Simulation summary

[r2SCAN meta-GGA] As2 Ca4 Se1 (Fd-3m, no. 227): bandgap (r2SCAN, SOC not included) = 1.43 eV
[r²SCAN+rVV10] I2 Sn3 Te2 (C2/m, no. 12): electron effective mass = 0.31 m0
[r2SCAN meta-GGA] Sr4(CN2)N2 (Pnma): average QTAIM charge of Sr = 1.42 e, average QTAIM charge of C = 1.56 e, average QTAIM charge of N = -1.81 e
[GW (G0W0@r²SCAN)] Cr1 F1 O4 Y1 (C2/m, no. 12): calculated minimum direct energy gap = 4.99 eV, QP weight at the VBM = 0.73, Z_CBM = 0.75, calculated band gap with SOC = 4.81 eV, calculated direct band gap with SOC = 4.99 eV
[r²SCAN+U+rVV10] Br8 K3 Mn1 Rb3 (R-3m, no. 166): electron effective mass = 0.44 m0
[r²SCAN+rVV10] Ga1 Se2 Sn1 (I4/mcm, no. 140): V/N = 26 Å³ per atom
[r2SCAN meta-GGA] Al1 Au2 La1 Sn1 (P4/nmm, no. 129), Mössbauer hyperfine parameters of 119Sn: Sn isomer shift relative to CaSnO3 or SnO2 = 1.77 mm/s, quadrupolar splitting for Sn = -0.40 mm/s, zz component of the Sn electric-field-gradient tensor in its principal axis system = 4.78 ×10²¹ V/m², EFG asymmetry parameter η at the Sn site = 0.00
[r²SCAN+U] CdPu4O12 (C2/m): per-atom electron population of the occupied Cd(4d) states = 9.9, centroid of the occupied Cd 4d PDOS (E_VBM = 0) = -7.40 eV, per-atom electron population of the occupied Pu(6d) states = 1.5, centroid of the occupied Pu 6d PDOS (E_VBM = 0) = -4.13 eV, per-atom electron population of the occupied Pu(5f) states = 4.8, centroid of the occupied Pu 5f PDOS (E_VBM = 0) = -2.25 eV